Computed values

We ran r2SCAN+U+rVV10 on MnMoTeO$_6$ (No. 18) and found that its largest atomic moment is 4.20 μB, its magnetisation is 0.00 T and its lead of parallel spins over the best other order is -10 meV per magnetic atom.
When CaFe$_3$Al$_9$ (No. 12) is calculated with DFT-r2SCAN, the largest atomic moment is 2.07 μB, the magnetisation is 0.30 T, the size of the spin polarisation at Fermi level is 16 % and the lead of parallel spins over the best other order is 27 meV per magnetic atom.
We ran DFT-r2SCAN on VPt3 (Pm-3m) and found that its largest atomic moment is 1.69 μB, its magnetisation is 0.27 T, its size of the spin polarisation at Fermi level is 61 % and its lead of parallel spins over the best other order is 43 meV per magnetic atom. In the lab, VPt3 (Pm-3m) shows a saturation moment per atom of 0.0253 μB (Cu3Au type, atomically ordered). In the lab, VPt3 (phase not stated) shows an ordered moment of 1 μB (for V, 1.7 K, atomically ordered).
When VFe6Ge (P4/mmm) is calculated with DFT-r2SCAN, the largest atomic moment is 2.79 μB, the magnetisation is 1.54 T and the size of the spin polarisation at Fermi level is 54 %.
We ran r2SCAN+U on Fe$_2$(C$_2$O$_4$)(HPO$_4$)$_2$·4H$_2$O (No. 14) and found that its largest atomic moment is 4.01 μB, its magnetisation is 0.00 T and its lead of parallel spins over the best other order is -17 meV per magnetic atom.
We ran DFT-r2SCAN on Mn$_3$SnH (No. 221) and found that its largest atomic moment is 3.18 μB, its magnetisation is 0.00 T, its size of the spin polarisation at Fermi level is 0.00 % and its lead of parallel spins over the best other order is -91 meV per magnetic atom.
We ran DFT-r2SCAN on dicobalt nitride (No. 58) and found that its largest atomic moment is 1.10 μB, its magnetisation is 0.00 T, its size of the spin polarisation at Fermi level is 0.00 % and its lead of parallel spins over the best other order is -28 meV per magnetic atom.
We ran r2SCAN+U on ZnCrF$_6$ (No. 148) and found that its largest atomic moment is 1.65 μB, its magnetisation is 0.24 T and its lead of parallel spins over the best other order is 1 meV per magnetic atom.
We ran DFT-r2SCAN on NiCoS$_4$ (No. 14) and found that its largest atomic moment is 1.27 μB, its magnetisation is 0.13 T, its size of the spin polarisation at Fermi level is 100 % and its lead of parallel spins over the best other order is -24 meV per magnetic atom.
When Sc$_3$MgIn (No. 63) is calculated with DFT-r2SCAN (remark: the magnetic order is undecided), the largest atomic moment is 0.39 μB, the magnetisation is 0.08 T, the size of the spin polarisation at Fermi level is 2 % and the lead of parallel spins over the best other order is -3 meV per magnetic atom.
When BaLaBi (No. 139) is calculated with r2SCAN+rVV10 (remark: the magnetic order is undecided), the largest atomic moment is 0.41 μB, the magnetisation is 0.08 T, the size of the spin polarisation at Fermi level is 45 % and the lead of parallel spins over the best other order is 2 meV per magnetic atom.
We ran r2SCAN+U on Sr$_3$Fe$_2$MoO$_9$ (No. 12) and found that its largest atomic moment is 3.90 μB, its magnetisation is 0.00 T and its lead of parallel spins over the best other order is -177 meV per magnetic atom.
We ran DFT-r2SCAN on BaTi2As2O (P4/mmm) and found that its largest atomic moment is 0.44 μB, its magnetisation is 0.00 T, its size of the spin polarisation at Fermi level is 0.00 % and its lead of parallel spins over the best other order is -25 meV per magnetic atom.
We ran DFT-r2SCAN on DyFe₅B₂ (Immm) (remark: 4f moments left out) and found that its largest atomic moment is 2.35 μB, its magnetisation is 1.32 T, its size of the spin polarisation at Fermi level is 6 % and its lead of parallel spins over the best other order is 130 meV per magnetic atom.
When FeAlO$_3$ (No. 148) is calculated with DFT-r2SCAN, the largest atomic moment is 3.86 μB, the magnetisation is 0.00 T and the lead of parallel spins over the best other order is -21 meV per magnetic atom. In experiments on FeAlO3 (orthorhombic, Pna21), the saturation moment per atom is 0.08 μB (powder, approximate, spontaneous magnetization per Fe).
We ran DFT-r2SCAN on La$_6$HfO$_{12}$ (No. 148) and found that its largest atomic moment is 0.29 μB, its magnetisation is 0.08 T, its size of the spin polarisation at Fermi level is 99 % and its lead of parallel spins over the best other order is 13 meV per magnetic atom.